{"compound": "KYCdTe3", "space_group": "P63mc", "method": "r²SCAN+rVV10", "magnetic moment [μB/atom]": 0.00}
{"compound": "Hg2Zn2(SO4)3", "space_group": "C2/c", "method": "r²SCAN", "magnetic moment [μB/atom]": 0.00}
{"compound": "TaWO5(ClO2)", "space_group": "P-1", "method": "r²SCAN", "magnetic moment [μB/atom]": 0.00}
{"compound": "Nowotny–Juza LiZnAs", "method": "HSE", "magnetic moment [μB/atom]": 0.00}
{"compound": "CsLaO2", "space_group": "R3m", "method": "r²SCAN", "magnetic moment [μB/atom]": 0.00}
{"compound": "LiAuS", "space_group": "Fddd", "method": "r²SCAN", "magnetic moment [μB/atom]": 0.00}
{"compound": "Pb2ThS4", "space_group": "I-42d", "method": "r²SCAN+rVV10", "magnetic moment [μB/atom]": 0.00}
{"compound": "rock-salt GaN", "space_group": "Fm-3m", "method": "HSE", "magnetic moment [μB/atom]": 0.00}
{"compound": "SnCl3", "space_group": "P31c", "method": "r²SCAN+rVV10", "magnetic moment [μB/atom]": 0.00}
{"compound": "V2Mo2Os", "space_group": "R-3m", "method": "r²SCAN", "magnetic moment [μB/atom]": 0.00}
{"compound": "IrPSe", "space_group": "Pmn21", "method": "r²SCAN+rVV10", "magnetic moment [μB/atom]": 0.00}
{"compound": "LaSbS", "space_group": "P4/nmm", "method": "r²SCAN", "magnetic moment [μB/atom]": 0.00}
{"compound": "carbon nitride imide (C2HN3)", "method": "r²SCAN", "magnetic moment [μB/atom]": 0.00}
{"compound": "NdPdTl", "space_group": "P-62m", "method": "r²SCAN", "remark": "4f moments left out", "magnetic moment [μB/atom]": 0.00}
{"compound": "CdIn4Br6", "space_group": "R32", "method": "r²SCAN+rVV10", "magnetic moment [μB/atom]": 0.00}
{"compound": "Li3RhAl2", "space_group": "P3m1", "method": "r²SCAN", "magnetic moment [μB/atom]": 0.00}
{"compound": "Li2HgSiTe4", "space_group": "I-42m", "method": "r²SCAN", "magnetic moment [μB/atom]": 0.00}
{"compound": "CaB6N6H2", "space_group": "P3", "method": "r²SCAN+rVV10", "magnetic moment [μB/atom]": 0.00}
{"compound": "In3Sn", "space_group": "P4/mmm", "method": "r²SCAN", "magnetic moment [μB/atom]": 0.00}
{"compound": "YbRuH3", "space_group": "Pm-3m", "method": "r²SCAN", "remark": "the magnetic order is undecided", "magnetic moment [μB/atom]": 0.04}
{"compound": "Bi2Al4O9", "space_group": "Pbam", "method": "r²SCAN", "magnetic moment [μB/atom]": 0.00}
{"compound": "LaIr5Pd2Ga9", "space_group": "I4mm", "method": "r²SCAN", "magnetic moment [μB/atom]": 0.00}
{"compound": "BN9", "space_group": "R3", "method": "r²SCAN+D4", "magnetic moment [μB/atom]": 0.00}
{"compound": "CoNi2BeSi2", "space_group": "P-3m1", "method": "r²SCAN", "magnetic moment [μB/atom]": 0.00}
{"compound": "LuRh2As2", "space_group": "I4/mmm", "method": "r²SCAN", "magnetic moment [μB/atom]": 0.00}
{"compound": "Ca2ScAsO6", "space_group": "I4/m", "method": "r²SCAN", "magnetic moment [μB/atom]": 0.00}
{"compound": "Ti2TlC", "space_group": "P63/mmc", "method": "r²SCAN", "magnetic moment [μB/atom]": 0.00}
{"compound": "RbSbP2Se6", "space_group": "P21", "method": "r²SCAN", "magnetic moment [μB/atom]": 0.00}
{"compound": "Ca(OH)F", "space_group": "P21/m", "method": "PBE0", "magnetic moment [μB/atom]": 0.00}
{"compound": "Li2O2", "space_group": "Pnnm", "method": "r²SCAN", "magnetic moment [μB/atom]": 0.00}
{"compound": "Li15Cu8Si8", "space_group": "R-3m", "method": "r²SCAN", "magnetic moment [μB/atom]": 0.00}
{"compound": "kesterite Cu2MgSnS4", "method": "r²SCAN", "magnetic moment [μB/atom]": 0.00}